Computed values

compound, case, theory, remark, result
clean CoSi2(111) surface with Si–Co–Si trilayer termination, "N atom (in C6H18N3Sn; bonded to 2 C and Sn, and to Si of the surface; one of 2 alike) of reacted Sn(NMe2)4 (split into C6H18N3Sn (on Co and Si) and C2H6N (on Si)), coverage 0.91 per nm²", r2SCAN+rVV10, other products may be lower, shortest bond length N-C 1.47 Å; longest bond length N-C 1.48 Å; bond length N-Sn 2.31 Å; bond length N-Si (to the surface) 1.92 Å; height above the adsorbate-free surface's top heavy atom 2.1 Å
bare monoclinic-phase HfO2 (-111) substrate, "N atom (bonded to 2 C and Si, and to Hf of the surface; one of 2 alike) of intact adsorbed SiMe2(NMe2)2, coverage 0.76 per nm²", r2SCAN+rVV10, "at best metastable, as a reacted form is lower", shortest bond length N-C 1.48 Å; longest bond length N-C 1.49 Å; bond length N-Si 1.80 Å; bond length N-Hf (to the surface) 2.62 Å; height above the adsorbate-free surface's top heavy atom 1.4 Å
amorphous Al2O3 with 7.2 OH per nm², "N atom (bonded to 2 C, and to Al of the surface) of intact adsorbed imidazole, coverage 0.90 per nm²", r2SCAN+rVV10, "one small patch, and a learned potential made the glass; the surface is metastable, as it has a lower form", shortest bond length N-C 1.32 Å; longest bond length N-C 1.38 Å; bond length N-Al (to the surface) 2.00 Å; height above the adsorbate-free surface's top heavy atom 0.0 Å
"Ru(0001), with a quarter layer of O in hcp hollows (2×2)", "N atom (bonded to 3 C) of intact adsorbed NEt3, coverage 0.99 per nm²", r2SCAN+rVV10, -, shortest bond length N-C 1.41 Å; longest bond length N-C 1.46 Å; height above the adsorbate-free surface's top heavy atom 2.6 Å
"hydroxylated monoclinic ZrO2(-111), with 4.5 bridging OH per nm²", "N atom (in C6H18N3Zr; bonded to 2 C and Zr) of the adsorbed product of the step O-H* + Zr(NMe2)4 → O-Zr(NMe2)3* + HNMe2, coverage 0.75 per nm²", r2SCAN+rVV10, the product may have lower forms, shortest bond length N-C 1.44 Å; longest bond length N-C 1.45 Å; bond length N-Zr 2.09 Å; height above the adsorbate-free surface's top heavy atom 3.3 Å
"hydroxylated α-cristobalite SiO2(101) (single silanols, 4.9 OH/nm²)", "N atom (in C7H12HfNS; bonded to 2 C and Hf) of the adsorbed product of the step O-Hf(C5H5)(NMe2)2* + H2S → O-Hf(C5H5)(NMe2)(SH)* + HNMe2 (earlier: HfCp(NMe2)3 binds at O-H and loses NMe2 as HNMe2), coverage 0.61 per nm²", r2SCAN+rVV10, the product may have lower forms, shortest bond length N-C 1.45 Å; longest bond length N-C 1.46 Å; bond length N-Hf 2.02 Å; height above the adsorbate-free surface's top heavy atom 1.9 Å
bare RuAl(110), "N atom (in C11H22HfN3; bonded to 2 C and Hf; one of 2 alike) of reacted HfCp(NMe2)3 (split into C11H22HfN3 (on Al and Ru) and H (on Ru)), coverage 1.00 per nm²", r2SCAN+rVV10, other products may be lower, shortest bond length N-C 1.44 Å; longest bond length N-C 1.46 Å; bond length N-Hf 2.04 Å; height above the adsorbate-free surface's top heavy atom 3.8 Å
amorphous InGaZnO4 with 6.9 OH groups/nm², "N atom (bonded to 2 C and Ta; accepting an H bond from O; one of 2 alike) of intact adsorbed Ta(NMe2)5, coverage 0.86 per nm²", r2SCAN+rVV10, "one small patch, and a learned potential made the glass; the surface is metastable, as it has a lower form; at best metastable, as a reacted form is lower", shortest bond length N-C 1.46 Å; longest bond length N-C 1.47 Å; bond length N-Ta 2.07 Å; hydrogen-bond length from H to its acceptor (accepted from O) 1.98 Å; height above the adsorbate-free surface's top heavy atom 1.4 Å